Al on W's site in a stack of orthorhombic Hf0.5Zr0.5O2 between W(001) electrodes, in the electrode's outer plane at interface 1, at a site bonded to 2 Hf + 8 W, 7.5×10¹³ per cm² by r²SCAN (remark: one site in one model) → minimum bond length at the Al atom (Al–W bond) 2.71 angstrom, net atomic charge of Al from Bader analysis 0.54 e